DFT results

GaPd2SrP (space group I4mm)
functional: SevenNet-l3i5 (machine-learned potential)
C44: 36.35 GPa
isotropic Poisson ratio (VRH): 0.344
longitudinal wave speed c_L in a polycrystal: 4.139 km/s
speed of sound (shear waves, polycrystal): 2.019 km/s
Debye temperature derived from elastic moduli: 252.6 K

NiCu10Al3 (space group P3m1)
functional: PET-OMat-S (machine-learned potential)
C44: 52.29 GPa
isotropic Poisson ratio (VRH): 0.327
longitudinal wave speed c_L in a polycrystal: 5.183 km/s
speed of sound (shear waves, polycrystal): 2.629 km/s
Debye temperature derived from elastic moduli: 378.5 K

Ni2Pt5Fe2Si (space group P4/mmm)
functional: PET-OMat-S (machine-learned potential)
C44: 52.30 GPa
isotropic Poisson ratio (VRH): 0.366
longitudinal wave speed c_L in a polycrystal: 4.269 km/s
speed of sound (shear waves, polycrystal): 1.962 km/s
Debye temperature derived from elastic moduli: 274.6 K

PbY2 (space group P4/nmm), constrained to the Y2Sb lattice
functional: PET-MAD-S 1.6 (machine-learned potential)
C44: 29.56 GPa
isotropic Poisson ratio (VRH): 0.273
longitudinal wave speed c_L in a polycrystal: 3.883 km/s
speed of sound (shear waves, polycrystal): 2.171 km/s
Debye temperature derived from elastic moduli: 235.5 K

Sn6C5Si5 (space group P3m1)
functional: MACE-MPA-0 (machine-learned potential)
C44: 32.16 GPa
isotropic Poisson ratio (VRH): 0.350
Vickers hardness (empirical model): 4.799 GPa
longitudinal wave speed c_L in a polycrystal: 5.207 km/s
speed of sound (shear waves, polycrystal): 2.502 km/s
Debye temperature derived from elastic moduli: 315.8 K

CuPt8 (space group I4/mmm)
functional: MACE-MPA-0 (machine-learned potential)
C44: 84.12 GPa
isotropic Poisson ratio (VRH): 0.380
longitudinal wave speed c_L in a polycrystal: 4.074 km/s
speed of sound (shear waves, polycrystal): 1.792 km/s
Debye temperature derived from elastic moduli: 242.7 K

Ti2FeN (space group P63/mmc)
functional: r2SCAN
remark: doubtful
C44: 52.14 GPa
orbital magnetic moment μ_L of the most magnetic species: 0.049 Bohr magnetons
isotropic Poisson ratio (VRH): 0.285
longitudinal wave speed c_L in a polycrystal: 6.327 km/s
speed of sound (shear waves, polycrystal): 3.469 km/s
Debye temperature derived from elastic moduli: 502.1 K

Pb2In4RhLa2 (space group I4/mmm), constrained to the La2RhIn4Ge2 lattice
functional: MACE-MPA-0 (machine-learned potential)
C44: 3.92 GPa
isotropic Poisson ratio (VRH): 0.409
longitudinal wave speed c_L in a polycrystal: 3.694 km/s
speed of sound (shear waves, polycrystal): 1.446 km/s
Debye temperature derived from elastic moduli: 167.2 K

Hg2Cd3S4Se (space group I-4m2)
functional: Stillinger-Weber (force field)
C44: 35.79 GPa
isotropic Poisson ratio (VRH): 0.275
longitudinal wave speed c_L in a polycrystal: 4.093 km/s
speed of sound (shear waves, polycrystal): 2.280 km/s
Debye temperature derived from elastic moduli: 256.7 K

Ir6TaNb (space group P-6m2)
functional: PET-OMAD-S (machine-learned potential)
C44: 150.6 GPa
isotropic Poisson ratio (VRH): 0.276
longitudinal wave speed c_L in a polycrystal: 5.248 km/s
speed of sound (shear waves, polycrystal): 2.921 km/s
Debye temperature derived from elastic moduli: 396.3 K

InNi6Mn (space group P4/mmm)
functional: SevenNet-0 (machine-learned potential)
C44: 49.66 GPa
isotropic Poisson ratio (VRH): 0.361
longitudinal wave speed c_L in a polycrystal: 4.314 km/s
speed of sound (shear waves, polycrystal): 2.012 km/s
Debye temperature derived from elastic moduli: 294.8 K

W3Se4 (space group P63/m), constrained to the Nb3Se4 lattice
functional: PBEsol
C44: 49.57 GPa
isotropic Poisson ratio (VRH): 0.284
longitudinal wave speed c_L in a polycrystal: 3.020 km/s
speed of sound (shear waves, polycrystal): 1.659 km/s
Debye temperature derived from elastic moduli: 199.0 K